First-principles data

* a-SiO2 with F at an areal density of 4.1 × 10¹⁴ cm⁻², etch step (*O)2SiF2 + CF3(g) → (*O)SiF2• + *OCF3 (CF3• breaking the Si-O back bond, from the O side), before its 1.61 Å bond breaks, one Si at the site has bonded neighbors F at 1.56, 1.58 Å and O at 1.60, 1.61 Å, simulation cell area 1.45 nm²: HSE06-D3(BJ)//r2SCAN+rVV10 with a ωB97M-V cluster correction (remark: r2SCAN+rVV10 missed its lab check on barriers; a lower path may exist; one patch of a glass that a learned potential made; one site of one small amorphous model; semilocal DFT tends to lower or remove radicals' barriers; the surface is metastable, as it has a lower form) forward barrier from the adsorbed state 2.73 eV, TS energy relative to isolated reactants 2.52 eV, reverse barrier 0.65 eV, overall Ea (max. rise from any state to a later state) 2.73 eV